formula  space group  system  functional  remark  highest zone-center phonon [cm-1]
Co5AgCu2  #6  -  MACE-MPA-0 (machine-learned potential)  without LO-TO splitting  260
LaZn2  #191  sheared by +1.5% between the [1-100] and [0001] axes  GGA-PBEsol  without LO-TO splitting  168
CaFeH3  #221  -  SevenNet-l3i5 (machine-learned potential)  without LO-TO splitting  953
La4Se3S  #221  -  GGA-PBE  without LO-TO splitting  203
Cu2ScGaO4  #164  -  r²SCAN  without LO-TO splitting  753
FeCoPdCu  #47  -  SevenNet-l3i5 (machine-learned potential)  doubtful: it relaxed to a cell whose proportions differ from the given one's by over 8%; without LO-TO splitting  241
TiMoAl  #156  -  GGA-PBE  without LO-TO splitting  312
Li2PdO2  Immm  on the lattice of Li2CuO2  GGA-PBEsol  without LO-TO splitting  678